Simulation summary

- Cu2AgSbO4 (space group Immm, No. 71): r²SCAN+rVV10 net magnetization 0.0 Bohr magnetons per atom
- V2AlO4 (space group I4_1/amd, No. 141): r²SCAN+U net magnetization 0.0 Bohr magnetons per atom
- TiLaSbS6 (space group P2_1/c, No. 14): r²SCAN+rVV10 net magnetization 0.0 Bohr magnetons per atom
- LiB2C5N (space group Imm2, No. 44): r²SCAN net magnetization 0.0 Bohr magnetons per atom
- RhK2O3 (space group Immm, No. 71): r²SCAN net magnetization 0.0 Bohr magnetons per atom
- AgNiSr (space group Cmcm, No. 63): r²SCAN (remark: the magnetic order is undecided) net magnetization 0.0 Bohr magnetons per atom
- Ir2RuO7 (space group Immm, No. 71): r²SCAN+rVV10 (remark: the magnetic order is undecided) net magnetization 0.0 Bohr magnetons per atom
- RuBi2O7 (space group P4mm, No. 99): r²SCAN+rVV10 net magnetization 0.0 Bohr magnetons per atom
- Sc2B3N5 (space group P2_1, No. 4): r²SCAN net magnetization 0.0 Bohr magnetons per atom
- AlSc2MnO6 (space group P-6m2, No. 187): r²SCAN (remark: the magnetic order is undecided) net magnetization 0.0 Bohr magnetons per atom
- GaInNiO4 (space group C2/c, No. 15): r²SCAN+U net magnetization 0.0 Bohr magnetons per atom
- Ir2ScAgO6 (space group P-1, No. 2): r²SCAN (remark: the magnetic order is undecided) net magnetization 0.0 Bohr magnetons per atom
- YBa3N3 (space group C2/m, No. 12): r²SCAN (remark: the magnetic order is undecided) net magnetization 0.0 Bohr magnetons per atom
- CoLuC (space group P4_2/mmc, No. 131): GGA-PBEsol (remark: the magnetic order is undecided) net magnetization 0.0 Bohr magnetons per atom
- BiHgNa3O (space group Cmcm, No. 63): r²SCAN net magnetization 0.0 Bohr magnetons per atom
- FeN (space group Cmcm, No. 63): r²SCAN net magnetization 0.0 Bohr magnetons per atom
- MoCu2O5 (space group I4_1/a, No. 88): r²SCAN+U net magnetization 0.0 Bohr magnetons per atom
- P2O5 (space group C2): B3LYP net magnetization 0.0 Bohr magnetons per atom
- Mn2Te3 (space group P-31c): r²SCAN net magnetization 1.6 Bohr magnetons per atom
- CuPN2 (space group I-42d): r²SCAN net magnetization 0.0 Bohr magnetons per atom
- Y3MnFe2C6 (space group Amm2): r²SCAN net magnetization 0.5 Bohr magnetons per atom
- Cd4AsPBr2 (space group I-42m, No. 121): r²SCAN+rVV10 net magnetization 0.0 Bohr magnetons per atom
- Fe5Pd (space group P-3m1): r²SCAN net magnetization 2.4 Bohr magnetons per atom
- ZnNi2As2 (space group Pnnm, No. 58): r²SCAN+rVV10 net magnetization 0.0 Bohr magnetons per atom
- KFe2HSe4O12 (space group P2, No. 3): r²SCAN+U net magnetization 0.0 Bohr magnetons per atom
- PdNi3H (space group Pm-3m, No. 221): GGA-PBEsol net magnetization 0.3 Bohr magnetons per atom
- UAgSmO5 (space group P2_1/c, No. 14): r²SCAN (remark: 4f moments left out) net magnetization 0.0 Bohr magnetons per atom
- Cu5TeS4 (space group R-3m): r²SCAN+rVV10 net magnetization 0.0 Bohr magnetons per atom
- BeHgSe2 (space group P3, No. 143): r²SCAN+rVV10 net magnetization 0.0 Bohr magnetons per atom
- W3SnZrN6 (space group P-3, No. 147): r²SCAN+rVV10 net magnetization 0.0 Bohr magnetons per atom
- Mo2SeS3 (space group P3m1, No. 156): r²SCAN+rVV10 net magnetization 0.0 Bohr magnetons per atom
- SnMgAsP (space group I2_12_12_1, No. 24): r²SCAN+rVV10 net magnetization 0.0 Bohr magnetons per atom